- GaSb, Ti_i: r2SCAN+rVV10 Bader charge of the Ti atom in charge state +2 1.19 e, Bader charge of the Ti atom in charge state +1 1.05 e
- amorphous multicomponent oxide with In, Ga and Zn cations in a mole ratio of 2:1:2, O atom (bonded to 1 In and 3 Zn; 3.71 Å from the defect) at an O vacancy (charge 0; the missing O was bonded to 2 In and 2 Zn; nearest metals In at 2.0 Å, In at 2.2 Å, Zn at 2.6 Å, Zn at 3.1 Å and In at 3.7 Å): r2SCAN meta-GGA (remark: not checked against measurements; a learned potential made the glass; it may ionize in a larger cell; with the core hole its sign may differ) O 1s BE shift (initial state only) vs. mean O BE of the defect-free film 0.14 eV, initial-state chemical shift of the O 1s XPS binding energy from the same atom's defect-free value 0.32 eV
- Rh (Fm-3m), free-standing 0.76 nm thick (100) film, 4 atomic layers, with 6.9 N atoms/nm² adsorbed in an ordered layer on the top face, 300 K, current along [001]: RPBE on rescaled r2SCAN geometries (remark: not checked against measurements; for the clean film: functionals differ widely on its moments) ballistic conductance relative to the clean film along the same crystal direction 0.648
- bare W(110) versus amorphous Si3N4 with surface densities of 4.3 nm⁻² NH2 and 4.3 nm⁻² NH, initial uptake of MoCl5 after the inhibitor acetylacetone (enol) (100 Pa; a layer with a one-molecule gap in each cell wherever it stays), gas-phase precursor at a pressure of 10 Pa: transition-state theory on optB88-vdW//r2SCAN+rVV10 (no better than guessing on published processes) (remark: r2SCAN+rVV10 missed its lab check on sticking probabilities; first steps on ideal surfaces, not a film's selectivity; one patch of a glass that a learned potential made; the slab has a lower form; this approach missed its lab check on selectivity; uptake on Si3N4 may be too high; uptake on W(110) may be too high) log10 of the uptake rate ratio of W(110) to Si3N4 at 400 °C 7.3, log10 of the uptake rate ratio of W(110) to Si3N4 at 550 °C 7.0